DFT results

According to r2SCAN+U, NiBO3 (R-3c) has an ω_p of 2.15 eV, a root mean square (RMS) electron velocity on the Fermi surface of 2.72 ×10⁵ m/s, a ρ·λ of 30.9 ×10⁻¹⁶ Ω m², a lowest plasma frequency ω_p of 2.13 eV, a maximum plasma energy ħω_p of 2.19 eV and a product of resistivity and electron mean free path along the most favourable axis of 30.7 ×10⁻¹⁶ Ω m². At the DFT (r2SCAN) level, AgPd₄Mg₅ (No. 123) shows an ω_p of 6.69 eV, a root mean square (RMS) electron velocity on the Fermi surface of 8.91 ×10⁵ m/s, a ρ·λ of 10.4 ×10⁻¹⁶ Ω m², a lowest plasma frequency ω_p of 6.35 eV, a maximum plasma energy ħω_p of 6.86 eV and a product of resistivity and electron mean free path along the most favourable axis of 9.43 ×10⁻¹⁶ Ω m². At the DFT (r2SCAN) level, La12Co5In (Immm) shows an ω_p of 1.75 eV, a root mean square (RMS) electron velocity on the Fermi surface of 2.29 ×10⁵ m/s, a ρ·λ of 39.7 ×10⁻¹⁶ Ω m², a lowest plasma frequency ω_p of 1.61 eV, a maximum plasma energy ħω_p of 1.95 eV and a product of resistivity and electron mean free path along the most favourable axis of 32.1 ×10⁻¹⁶ Ω m². According to DFT (r2SCAN), RhSrKO₃ (No. 12) has an ω_p of 1.94 eV, a root mean square (RMS) electron velocity on the Fermi surface of 2.92 ×10⁵ m/s, a ρ·λ of 47.0 ×10⁻¹⁶ Ω m², a lowest plasma frequency ω_p of 0.05 eV, a maximum plasma energy ħω_p of 3.36 eV and a product of resistivity and electron mean free path along the most favourable axis of 15.9 ×10⁻¹⁶ Ω m².